Ti2WTa2C5 in R3m, neutral C interstitial, 40-atom cell | r2SCAN | largest displacement magnitude among host-lattice atoms 0.594 Å
Ge7Si in Pm, neutral germanium self-interstitial (Ge_{i}), 64-atom cell | r2SCAN | largest displacement magnitude among host-lattice atoms 0.141 Å
Ru3Ir2Cu2Al3 in P-1, neutral ruthenium vacancy (V_{Ru}) (14-fold site), 30-atom cell | r2SCAN | largest displacement magnitude among host-lattice atoms 0.173 Å
Al3B2P3As2 in R3m, neutral aluminum-on-boron antisite (Al_{B}) (next to 1 P), 70-atom cell | r2SCAN | largest displacement magnitude among host-lattice atoms 0.273 Å
Ca3La2 in R-3m, neutral H interstitial, 35-atom cell | r2SCAN | largest displacement magnitude among host-lattice atoms 0.181 Å
SnGe8C in Cm, neutral germanium self-interstitial (Ge_{i}), 30-atom cell | r2SCAN | largest displacement magnitude among host-lattice atoms 2.027 Å
La3FeAl3Si2 in P31m, neutral La vacancy, 27-atom cell | r2SCAN | largest displacement magnitude among host-lattice atoms 0.151 Å
ZrVO4 in C2/m, neutral argon interstitial defect (Ar_{i}), 36-atom cell | HSE06 | largest displacement magnitude among host-lattice atoms 0.245 Å
Ge15C in P1, neutral F interstitial, 32-atom cell | r2SCAN | largest displacement magnitude among host-lattice atoms 0.033 Å
Ca2AuO2Br in R-3m, neutral hydrogen interstitial defect (H_{i}), 24-atom cell | r2SCAN | largest displacement magnitude among host-lattice atoms 0.056 Å
Mn3WO6 in R-3, neutral oxygen self-interstitial (O_{i}), 40-atom cell | HSE06 (remark: not the ground state) | largest displacement magnitude among host-lattice atoms 0.623 Å
LaPdGaN in P4/nmm, neutral lanthanum vacancy (V_{La}), 32-atom cell | r2SCAN | largest displacement magnitude among host-lattice atoms 0.334 Å
RhPd2In4 in I4/mmm, neutral C interstitial, 28-atom cell | r2SCAN | largest displacement magnitude among host-lattice atoms 0.082 Å
BeO in P63/m, neutral helium interstitial defect (He_{i}), 36-atom cell | HSE06 | largest displacement magnitude among host-lattice atoms 0.012 Å
Ag9In2Ga in P4/mmm, neutral helium interstitial defect (He_{i}), 24-atom cell | r2SCAN | largest displacement magnitude among host-lattice atoms 0.627 Å
Ga7P2AsSb4 in R3m, neutral phosphorus self-interstitial (P_{i}), 42-atom cell | r2SCAN | largest displacement magnitude among host-lattice atoms 0.780 Å
WAs2 in C2/m, neutral W interstitial, 36-atom cell | r2SCAN | largest displacement magnitude among host-lattice atoms 0.345 Å
Ba3Zr2TiO9 in P-3m1, neutral barium self-interstitial (Ba_{i}), 30-atom cell | r2SCAN | largest displacement magnitude among host-lattice atoms 1.310 Å
La2Ir3CuP4 in P-4m2, neutral boron interstitial defect (B_{i}), 30-atom cell | PBEsol | largest displacement magnitude among host-lattice atoms 0.519 Å
LiBa4Ta3O12 in Im-3m, neutral hydrogen interstitial defect (H_{i}), 40-atom cell | r2SCAN | largest displacement magnitude among host-lattice atoms 0.333 Å
La2Pt3AuSi4 in P-4m2, neutral lanthanum self-interstitial (La_{i}), 30-atom cell | r2SCAN | largest displacement magnitude among host-lattice atoms 2.121 Å
Mg2Pd3Sn2 in R3m, neutral magnesium-on-palladium antisite (Mg_{Pd}) (site 1 of 3), 28-atom cell | r2SCAN | largest displacement magnitude among host-lattice atoms 0.240 Å
Ca2Zn3Ga4Al in P-4m2, neutral zinc self-interstitial (Zn_{i}), 30-atom cell | r2SCAN | largest displacement magnitude among host-lattice atoms 0.700 Å
SnGe3Si6 in Imm2, neutral oxygen interstitial defect (O_{i}), 30-atom cell | r2SCAN | largest displacement magnitude among host-lattice atoms 0.426 Å
V2Mo7 in P-3m1, neutral nitrogen interstitial defect (N_{i}), 36-atom cell | r2SCAN | largest displacement magnitude among host-lattice atoms 0.330 Å
La2CdZnAs2O2 in P-4m2, neutral fluorine interstitial defect (F_{i}), 32-atom cell | r2SCAN (remark: doubtful: the cell, or its vacuum, may be too small for this result) | largest displacement magnitude among host-lattice atoms 0.606 Å
Sr3Ta4O12 in Im-3, neutral oxygen self-interstitial (O_{i}), 38-atom cell | r2SCAN | largest displacement magnitude among host-lattice atoms 0.888 Å
CoGeTe in Pbca, neutral germanium self-interstitial (Ge_{i}), 24-atom cell | r2SCAN | largest displacement magnitude among host-lattice atoms 1.939 Å
HgZnSTe in I212121, neutral S interstitial, 32-atom cell | HSE06 | largest displacement magnitude among host-lattice atoms 1.184 Å
NaMgCuF6 in P312, neutral hydrogen interstitial defect (H_{i}), 27-atom cell | r2SCAN | largest displacement magnitude among host-lattice atoms 0.455 Å
Ag3BrI2 in Cm, neutral oxygen interstitial defect (O_{i}), 30-atom cell | r2SCAN | largest displacement magnitude among host-lattice atoms 2.110 Å
Mg3HfZr12 in P4/mmm, neutral Hf interstitial, 32-atom cell | r2SCAN | largest displacement magnitude among host-lattice atoms 1.256 Å